r²SCAN shifted to the HSE06 gap predicts that Mg4GeS6 [Cc, #9] has a refractive index n (λ → ∞) of 2.11, an ε_∞ of 4.45, an index of refraction n for 589 nm light of 2.18, a birefringence in the long-wavelength limit of 0.023, a birefringence (λ = 589 nm) of 0.026 and a V-number of 23.
r²SCAN shifted to the HSE06 gap predicts that Ba2NpO2N2 [I4/mmm, #139] has a refractive index n (λ → ∞) of 2.65, an ε_∞ of 7.05, an index of refraction n for 589 nm light of 2.69, a birefringence in the long-wavelength limit of 0.491, a birefringence (λ = 589 nm) of 0.352 and an energy at which direct absorption first reaches 1 per micrometre of 1.55 eV.
r²SCAN+U shifted to the HSE06 gap predicts that MgCoMn3O8 [R-3m, #166] has a refractive index n (λ → ∞) of 2.29, an ε_∞ of 5.26, an index of refraction n for 589 nm light of 2.45, a birefringence in the long-wavelength limit of 0.256, a birefringence (λ = 589 nm) of 0.313 and an energy at which direct absorption first reaches 1 per micrometre of 2.64 eV.
r²SCAN shifted to the HSE06 gap predicts that Sr2HIO6 [P1, #1] has a refractive index n (λ → ∞) of 1.80, an ε_∞ of 3.22, an index of refraction n for 589 nm light of 1.82, a birefringence in the long-wavelength limit of 0.041, a birefringence (λ = 589 nm) of 0.044 and a V-number of 47.
r²SCAN+U shifted to the HSE06 gap predicts that BaMn2(P2O7)2 [P-1, #2] has a refractive index n (λ → ∞) of 1.70, an ε_∞ of 2.88, an index of refraction n for 589 nm light of 1.73, a birefringence in the long-wavelength limit of 0.139, a birefringence (λ = 589 nm) of 0.169 and a V-number of 26.
r²SCAN shifted to the HSE06 gap + SOC predicts that LaH2At [Pmmn] has a refractive index n (λ → ∞) of 2.70, an ε_∞ of 7.30, an index of refraction n for 589 nm light of 3.03, a birefringence in the long-wavelength limit of 0.128, a birefringence (λ = 589 nm) of 0.246 and an energy at which direct absorption first reaches 1 per micrometre of 2.58 eV.
r²SCAN shifted to the HSE06 gap gives Na5PuO6 [C2/m, #12] a refractive index n (λ → ∞) of 1.94, an ε_∞ of 3.77, an index of refraction n for 589 nm light of 2.03, a birefringence in the long-wavelength limit of 0.009, a birefringence (λ = 589 nm) of 0.013 and a V-number of 13.
r²SCAN shifted to the HSE06 gap predicts that RbLa(NH2)4 [C2/c, #15] has a refractive index n (λ → ∞) of 1.65, an ε_∞ of 2.72, an index of refraction n for 589 nm light of 1.68, a birefringence in the long-wavelength limit of 0.036, a birefringence (λ = 589 nm) of 0.046 and a V-number of 31.
r²SCAN shifted to the HSE06 gap gives copper molybdate-III [P-1, #2] a refractive index n (λ → ∞) of 2.41, an ε_∞ of 5.79, an index of refraction n for 589 nm light of 2.53, a birefringence in the long-wavelength limit of 0.355, a birefringence (λ = 589 nm) of 0.440 and a V-number of 14.
r²SCAN shifted to the HSE06 gap predicts that Sr2AmO4 [Pbam, #55] has a refractive index n (λ → ∞) of 1.94, an ε_∞ of 3.77, an index of refraction n for 589 nm light of 1.98, a birefringence in the long-wavelength limit of 0.055, a birefringence (λ = 589 nm) of 0.062 and a V-number of 30.
r²SCAN+U+rVV10 shifted to the HSE06 gap gives RbTi2Br6 [C2/m, #12] a refractive index n (λ → ∞) of 2.22, an ε_∞ of 4.91, an index of refraction n for 589 nm light of 1.78, a birefringence in the long-wavelength limit of 0.960, a birefringence (λ = 589 nm) of 0.401 and an energy at which direct absorption first reaches 1 per micrometre of 0.83 eV.
r²SCAN+U shifted to the HSE06 gap gives manganic sulfate (Mn2(SO4)3) [C2/c, #15] a refractive index n (λ → ∞) of 1.84, an ε_∞ of 3.37, an index of refraction n for 589 nm light of 1.93, a birefringence in the long-wavelength limit of 0.162, a birefringence (λ = 589 nm) of 0.223 and a V-number of 9.1.
r²SCAN+rVV10 shifted to the HSE06 gap predicts that CsCeCuS3 [Cmcm, #63] has a refractive index n (λ → ∞) of 2.46, an ε_∞ of 6.06, an index of refraction n for 589 nm light of 3.08, a birefringence in the long-wavelength limit of 0.420, a birefringence (λ = 589 nm) of 1.084 and an energy at which direct absorption first reaches 1 per micrometre of 1.99 eV.
r²SCAN+rVV10 shifted to the HSE06 gap predicts that Rb2As3 [Fmmm, #69] has a refractive index n (λ → ∞) of 2.73, an ε_∞ of 7.45, a birefringence in the long-wavelength limit of 0.946, a birefringence (λ = 589 nm) of 0.803, an energy at which direct absorption first reaches 1 per micrometre of 1.16 eV and a computed onset energy in excess of the band gap E_g of 0.22 eV.
r²SCAN shifted to the HSE06 gap gives K2Hg2IrO6 [C2/m, #12] a refractive index n (λ → ∞) of 2.17, an ε_∞ of 4.73, an index of refraction n for 589 nm light of 2.96, a birefringence in the long-wavelength limit of 0.625, a birefringence (λ = 589 nm) of 1.953 and an energy at which direct absorption first reaches 1 per micrometre of 2.11 eV.
r²SCAN shifted to the HSE06 gap predicts that LaTeF [P63/mmc, #194] has a refractive index n (λ → ∞) of 2.62, an ε_∞ of 6.87, an index of refraction n for 589 nm light of 2.91, a birefringence in the long-wavelength limit of 0.173, a birefringence (λ = 589 nm) of 0.282 and an energy at which direct absorption first reaches 1 per micrometre of 1.73 eV.
r²SCAN+rVV10 shifted to the HSE06 gap gives Ag2GeTe2S [Cmc21] a refractive index n (λ → ∞) of 3.29, an ε_∞ of 10.8, an index of refraction n for 589 nm light of 3.07, a birefringence in the long-wavelength limit of 0.218, a birefringence (λ = 589 nm) of 0.122 and an energy at which direct absorption first reaches 1 per micrometre of 1.01 eV.
r²SCAN+U shifted to the HSE06 gap gives CaFeTi(PO4)3 [R3c, #161] a refractive index n (λ → ∞) of 1.77, an ε_∞ of 3.14, an index of refraction n for 589 nm light of 1.81, a birefringence in the long-wavelength limit of 0.019, a birefringence (λ = 589 nm) of 0.016 and a V-number of 24.
r²SCAN+rVV10 shifted to the HSE06 gap gives C15H13N3O3 [P-1, #2] a refractive index n (λ → ∞) of 1.84, an ε_∞ of 3.38, an index of refraction n for 589 nm light of 1.96, a birefringence in the long-wavelength limit of 0.315, a birefringence (λ = 589 nm) of 0.464 and an energy at which direct absorption first reaches 1 per micrometre of 2.48 eV.
r²SCAN+U shifted to the HSE06 gap gives Ag2CuCoO4 [P2/m, #10] a refractive index n (λ → ∞) of 2.90, an ε_∞ of 8.42, an index of refraction n for 589 nm light of 3.48, a birefringence in the long-wavelength limit of 0.259, a birefringence (λ = 589 nm) of 0.541 and an energy at which direct absorption first reaches 1 per micrometre of 2.32 eV.
r²SCAN+U+rVV10 shifted to the HSE06 gap predicts that K3Na3CrBr8 [C2/m, #12] has a refractive index n (λ → ∞) of 1.64, an ε_∞ of 2.69, an index of refraction n for 589 nm light of 1.67, a birefringence in the long-wavelength limit of 0.023, a birefringence (λ = 589 nm) of 0.024 and a V-number of 34.
r²SCAN shifted to the HSE06 gap predicts that Ca2Sb2O2Se3 [C2/m, #12] has a refractive index n (λ → ∞) of 3.44, an ε_∞ of 11.8, an index of refraction n for 589 nm light of 4.48, a birefringence in the long-wavelength limit of 1.650, a birefringence (λ = 589 nm) of 2.890 and an energy at which direct absorption first reaches 1 per micrometre of 1.09 eV.
r²SCAN+U+rVV10 shifted to the HSE06 gap gives Cs3MnCl5 [I4/mcm, #140] a refractive index n (λ → ∞) of 1.65, an ε_∞ of 2.73, an index of refraction n for 589 nm light of 1.67, a birefringence in the long-wavelength limit of 0.000, a birefringence (λ = 589 nm) of 0.001 and a V-number of 46.
r²SCAN shifted to the HSE06 gap gives TaNbRu2Sb2 [Pm] a refractive index n (λ → ∞) of 4.14, an ε_∞ of 17.1, an index of refraction n for 589 nm light of 5.32, a birefringence in the long-wavelength limit of 0.002, a birefringence (λ = 589 nm) of 0.009 and an energy at which direct absorption first reaches 1 per micrometre of 2.26 eV.
r²SCAN+U shifted to the HSE06 gap predicts that Ba4Mn3AmO12 [R-3m, #166] has a refractive index n (λ → ∞) of 2.23, an ε_∞ of 4.95, an index of refraction n for 589 nm light of 2.33, a birefringence in the long-wavelength limit of 0.148, a birefringence (λ = 589 nm) of 0.210 and a V-number of 15.
r²SCAN+rVV10 shifted to the HSE06 gap gives C16H12CoN6S2 [C2/c] a refractive index n (λ → ∞) of 1.82, an ε_∞ of 3.30, an index of refraction n for 589 nm light of 1.86, a birefringence in the long-wavelength limit of 0.217, a birefringence (λ = 589 nm) of 0.234 and a V-number of 24.
r²SCAN+rVV10 shifted to the HSE06 gap gives vacancy-ordered double perovskite Cs2NbCl6 a refractive index n (λ → ∞) of 1.91, an ε_∞ of 3.64, an index of refraction n for 589 nm light of 1.63, an energy at which direct absorption first reaches 1 per micrometre of 1.70 eV, a computed onset energy in excess of the band gap E_g of 0.11 eV and an energy at which direct absorption first reaches 10 per micrometre of 1.70 eV.
r²SCAN shifted to the HSE06 gap predicts that KH3PO3F [P21/c] has a refractive index n (λ → ∞) of 1.47, an ε_∞ of 2.17, an index of refraction n for 589 nm light of 1.48, a birefringence in the long-wavelength limit of 0.022, a birefringence (λ = 589 nm) of 0.023 and a V-number of 80.
r²SCAN+rVV10 shifted to the HSE06 gap predicts that LaNI [C2/m, #12] has a refractive index n (λ → ∞) of 2.51, an ε_∞ of 6.30, an index of refraction n for 589 nm light of 2.74, a birefringence in the long-wavelength limit of 0.228, a birefringence (λ = 589 nm) of 0.386 and an energy at which direct absorption first reaches 1 per micrometre of 1.77 eV.
r²SCAN+U shifted to the HSE06 gap predicts that TlMnMoF6 [P-31c, #163] has a refractive index n (λ → ∞) of 1.60, an ε_∞ of 2.57, an index of refraction n for 589 nm light of 1.63, a birefringence in the long-wavelength limit of 0.015, a birefringence (λ = 589 nm) of 0.016 and a V-number of 35.
r²SCAN+rVV10 shifted to the HSE06 gap predicts that C8H11NO2S [P-1, #2] has a refractive index n (λ → ∞) of 1.72, an ε_∞ of 2.97, an index of refraction n for 589 nm light of 1.76, a birefringence in the long-wavelength limit of 0.275, a birefringence (λ = 589 nm) of 0.307 and a V-number of 29.
r²SCAN+rVV10 shifted to the HSE06 gap predicts that Ca2SCl2 [R-3m, #166] has a refractive index n (λ → ∞) of 1.84, an ε_∞ of 3.38, an index of refraction n for 589 nm light of 1.88, a birefringence in the long-wavelength limit of 0.036, a birefringence (λ = 589 nm) of 0.040 and a V-number of 30.